At the r2SCAN meta-GGA level, neutral V_Mg in K2MgSnTe4 (space group #121) (32-atom cell) shows a largest spin moment on one atom of 0.246 μB.